Task: estimate the PBEsol result for SnPI in No. 8.
Answer: mean I NN distance 2.960 Å

Task: estimate the PBE result for Tl2ZnI2Cl2 in No. 4.
Answer: mean I NN distance 2.651 Å and mean Cl NN distance 2.289 Å